With DFT (PBE), we obtain for Cs2LaTe6YZn2 [C2/m] (ε_[001] = -1%, uniaxial) a largest Zn–ligand distance in the first coordination shell of 2.804 Å and a mean transverse strain ε_trans of 0.195 %. Calculations on ordered Mg0.4Zn0.6O [Cm] (ε_[100] = +1%, uniaxial) with DFT-LDA yield a largest Zn–ligand distance in the first coordination shell of 1.963 Å and a mean transverse strain ε_trans of -0.308 %. With r²SCAN+D3(BJ), we obtain for Cd2SnZnO4 [Pm] (+2.4% biaxial strain in the (001) plane) a largest Zn–ligand distance in the first coordination shell of 2.054 Å and an ε⊥ (normal to the (001) plane) of -3.487 %. Calculations on ordered Cd0.25Zn0.75O [Cm] (ε_biax = +0.75% in the (001) plane) with DFT (PBE) yield a largest Zn–ligand distance in the first coordination shell of 2.065 Å and an ε⊥ (normal to the (001) plane) of -0.852 %. With DFT (PBE), we obtain for O3SiZn [C2/m] (ε_biax = -0.8% in the (010) plane) a largest Zn–ligand distance in the first coordination shell of 2.014 Å and an ε⊥ (normal to the (010) plane) of 0.438 %. With DFT (PBE), we obtain for ordered Cd0.5Zn0.5S0.125Te0.875 [Cm] (ε_biax = -1% in the (100) plane) a largest Zn–ligand distance in the first coordination shell of 2.733 Å and an ε⊥ (normal to the (100) plane) of 1.030 %. Calculations on ordered Hg0.125Zn0.875Te [Pm] (ε_biax = -1.5% in the (010) plane) with r2SCAN meta-GGA yield a largest Zn–ligand distance in the first coordination shell of 2.663 Å and an ε⊥ (normal to the (010) plane) of 1.140 %.